DFT results

AlCoLiV (space group F$\bar{4}$3m, #216), -2.4% biaxial strain in the (001) plane by HSE06 -> density 5.345 g/cm³, mean distance to the nearest neighbour 2.440 Å, shortest distance from Co to its first shell of neighbours 2.440 Å, longest distance from Co to its first shell of neighbours 2.440 Å, strain normal to the (001) plane 1.912 %
Ba2Rh2Si3Ge3 (space group C2) by r2SCAN -> density 6.395 g/cm³, mean distance to the nearest neighbour 2.632 Å, lattice constant a 6.255 Å, lattice constant b 10.37 Å, lattice constant c 6.265 Å, β of the conventional cell 91.00 °
AlIn$_3$NSb$_3$ (space group Cm, #8) by PBEsol -> density 6.330 g/cm³, mean distance to the nearest neighbour 2.443 Å, lattice constant a 14.15 Å, lattice constant b 3.120 Å, lattice constant c 9.147 Å, β of the conventional cell 102.8 °
Sc$_2$SeSn (space group R$\bar{3}$m, #166) by PBEsol -> density 5.521 g/cm³, mean distance to the nearest neighbour 2.737 Å, lattice constant a 3.704 Å, lattice constant c 21.84 Å, mean distance from the Sn site to its 6 nearest neighbours 2.969 Å
C$_3$MgN$_6$Zn$_2$ (space group C2/m, #12) by r2SCAN -> density 3.565 g/cm³, mean distance to the nearest neighbour 1.463 Å, lattice constant a 5.621 Å, lattice constant b 9.734 Å, lattice constant c 5.045 Å, β of the conventional cell 111.8 °
Na$_2$SSe$_3$SnZr (space group Pm, #6) by r2SCAN -> density 4.499 g/cm³, mean distance to the nearest neighbour 2.779 Å, lattice constant a 7.109 Å, lattice constant b 3.980 Å, lattice constant c 7.183 Å, β of the conventional cell 107.6 °
Al$_2$Au$_4$BiSb$_2$Sn$_3$ (space group I$\bar{4}$2m, #121) by r2SCAN -> density 9.332 g/cm³, mean distance to the nearest neighbour 2.824 Å, lattice constant a 6.613 Å, lattice constant c 13.43 Å, mean distance from the Al site to its 4 nearest neighbours 2.726 Å
TlPO4 (space group I-4) by PBEsol -> density 4.809 g/cm³, mean distance to the nearest neighbour 1.651 Å, lattice constant a 5.393 Å, lattice constant c 7.108 Å, mean distance from the Tl site to its 4 nearest neighbours 2.137 Å
AlIn$_5$P$_6$ (space group P3m1, #156) by r2SCAN -> density 4.383 g/cm³, mean distance to the nearest neighbour 2.505 Å, lattice constant a 4.116 Å, lattice constant c 20.32 Å, mean distance from the P site to its 4 nearest neighbours 2.528 Å
Bi4Se4ICl3 (space group Cm) by r²SCAN+D3(BJ) -> density 6.107 g/cm³, mean distance to the nearest neighbour 2.890 Å, lattice constant a 26.53 Å, lattice constant b 4.133 Å, lattice constant c 7.130 Å, β of the conventional cell 105.6 °
CN$_2$TiV$_2$ (space group I4mm, #107) by r2SCAN -> density 5.801 g/cm³, mean distance to the nearest neighbour 2.029 Å, lattice constant a 2.930 Å, lattice constant c 12.66 Å, mean distance from the V site to its 6 nearest neighbours 2.086 Å
Au$_2$LuO$_6$Sc (space group P2/m, #10) by r2SCAN -> density 8.775 g/cm³, mean distance to the nearest neighbour 2.023 Å, lattice constant a 6.458 Å, lattice constant b 3.228 Å, lattice constant c 6.603 Å, β of the conventional cell 102.6 °